Ni2CoGe3 in P63/mmc by DFT-r2SCAN → K_0 160 GPa
Cu2CaSr2Ba in R3m by DFT-r2SCAN → density 3.42 g/cm³, E_coh 2.63 eV/atom
Li2SrS2 in P-3m1 by r2SCAN+rVV10 → cell volume per atom 20.2 Å³/atom
RbLiMnI4 in I-4 by r2SCAN+U → maximum local moment m_max 4.54 Bohr magnetons, magnetization 0.00 T, FM stabilisation energy against the most favourable competing order -1 meV per magnetic atom
LaMgBeH7 in P41 by DFT-r2SCAN → density 3.28 g/cm³, energy relative to competing phases 55 meV atom⁻¹, E_coh 2.91 eV/atom
Zn2GdCaGe2 in P-3m1 by DFT-r2SCAN → formation energy -0.66 eV/atom
PtSeS in P3m1 by DFT-HSE06 → calculated VBM–CBM gap 1.26 eV
NiDy2BaO5 in Immm by PBEsol+DMFT at 600 K (remark: 4f levels left out) → magnetic-ion contribution to the states at the poorer edge of that gap 0.0 %